HSE06 gives Cl on C's site next to a vacancy of C in 4H-SiC [P63mc] (4H polytype, charge +2, spin 1/2, on the quasi-cubic site of C and the quasi-cubic site of C, about C1 symmetry, nucleus: Cl with 3 Si at 2.23 to 2.29 Å, part of the defect, 3.59 Å from the atom with the most spin) (remark: the isotropic part lacks core polarization; in a test radical the isotropic part was over 25% off the all-electron value) a principal ³⁵Cl hyperfine value (smallest in size) of -7.20 MHz, a principal ³⁵Cl hyperfine value (middle in size) of -7.43 MHz and a principal ³⁵Cl hyperfine value (largest in size) of -8.72 MHz.